Calculated properties

## Sn4GeSi3 (P3m1), at 2 GPa
DFT (PBEsol) results
electronic density of states near the Fermi level (within about 0.2 eV): 0.281 states/eV per atom

## GdCu2 (Imma), +1.5% biaxial strain in the (001) plane
DFT (PBEsol) results
electronic density of states near the Fermi level (within about 0.2 eV): 0.706 states/eV per atom
spin polarisation of the electronic states near the Fermi level: -11.16 %
maximum site-projected spin moment: 7.021 μ_B
elastic strain energy: 2.375 meV/atom
average in-plane stress (tensile positive): 1.521 GPa

## Ag1 Al1 Sc1 Sn1 (Pmmm, #47)
OFR2 results
electronic density of states near the Fermi level (within about 0.2 eV): 0.324 states/eV per atom
⟨v$_F$⟩: 7.486 10⁵ m/s

## Ni2 Pd1 Sn1 (P4/mmm, #123)
DFT (LDA) results
electronic density of states near the Fermi level (within about 0.2 eV): 0.593 states/eV per atom
⟨v$_F$⟩: 1.657 10⁵ m/s